Computed values

We ran DFT-HSE06 on a defect pair of substitutional sulfur and substitutional tin in Si-I (charge +1, spin 1/2, about C3v symmetry, nucleus: Si with 4 Si at 2.35 to 2.37 Å, 3.76 Å from the atom with the most spin, mean of 6 alike) (remark: probably depends on the cell's size; the isotropic part lacks core polarization) and found that its ²⁹Si principal hyperfine coupling constant (smallest in magnitude) is -13.3 MHz, its ²⁹Si A-tensor principal component of second-largest magnitude is -14.2 MHz and its largest-magnitude principal value of the ²⁹Si hyperfine tensor is -16.3 MHz.

When a defect pair of substitutional magnesium on the silicon site and substitutional scandium on the silicon site in 4H-SiC (4H polytype, charge -1, spin 1, on the hexagonal site of Si and the quasi-cubic site of Si, about C1 symmetry, nucleus: Si with 4 C at 1.85 to 1.89 Å, 3.44 Å from the atom with the most spin) is calculated with DFT-HSE06 (remark: the ground state is unsure; the isotropic part lacks core polarization), the ²⁹Si principal hyperfine coupling constant (smallest in magnitude) is 13.9 MHz, the ²⁹Si A-tensor principal component of second-largest magnitude is 15.4 MHz and the largest-magnitude principal value of the ²⁹Si hyperfine tensor is 16.1 MHz.